## B in place of Ge at the interface of TiGe2(010) on Ge(001), 1.24×10¹⁴ per cm²
r2SCAN results
remark: another sort of site lies lower; the Fermi level reaches a band edge; an idealized interface; this method failed its lab check
electron injection barrier at the contact: 0.31 eV
hole barrier height: 0.04 eV

## orthorhombic zirconium monosilicide (010)/rhombohedral KSmS2(10-14)
r2SCAN+rVV10 results
remark: this method failed a lab check: work of separation
work of separation per unit area: 0.64 J/m2

## amorphous Zn0.8Ta0.2O1.3 on monolayer WS2
dielectric-dependent PBE0 results
remark: a learned potential made the glass; this method failed its lab check
calculated Eg of the dielectric: 4.266 eV

## hexagonal boron nitride (0001)/hexagonal titanium(0001)
r2SCAN+rVV10 results
remark: this method missed its lab check
film's out-of-plane static permittivity: 3.26

## SrTiO3/Sr0.5Pb0.5Hf0.75Ti0.25O3 on KTaO3(001)
a dielectric-dependent hybrid + SOC results
valence band offset (SrTiO3 relative to Sr0.5Pb0.5Hf0.75Ti0.25O3): -0.539 eV
calculated band gap Eg of SrTiO3: 3.371 eV
calculated band gap Eg of Sr0.5Pb0.5Hf0.75Ti0.25O3: 3.700 eV

## 3C-SiC(001) with a NiBi2 overlayer
r2SCAN with HSE06 band edges results
remark: this method failed its lab check
Ec − EF at the interface: 0.67 eV
EF − Ev at the interface: 1.55 eV

## Al on Cd2SeTe(110)
r2SCAN with HSE06 band edges results
remark: this method failed a lab check: a barrier's change between two contacts on one III–V crystal; this method failed a lab check: a barrier's change between two nitrides or other such compounds on Si or Ge
Ec − EF at the interface: -0.08 eV
EF − Ev at the interface: 1.18 eV

## aluminum nitride (000-1) with a copper dialuminide overlayer
r2SCAN with HSE06 band edges results
remark: this method failed its lab check
Ec − EF at the interface: 2.01 eV
EF − Ev at the interface: 3.60 eV

## cubic magnesium aluminate (100)/cubic iridium(100)
r2SCAN+rVV10 results
remark: this method missed its lab check
out-of-plane ε∞ of the film: 2.94

## crystalline Ta3AlN4 on an a-Al2O3 substrate, with 7 interfacial O atoms per nm²
r2SCAN with HSE06 band edges results
remark: a learned potential made the glass; doubtful
EF − Ev at the interface: 3.467 eV

## zinc oxide (000-1) with an erbium dihydride overlayer
r2SCAN results
interface energy: -5.98 J/m2

## tetragonal pentatantalum trisilicide (101)/trigonal Cs2PtC2(10-10)
r2SCAN+rVV10 results
shortest nearest-neighbor distance across the interface: 2.18 Å
interfacial dipole shift: 3.55 eV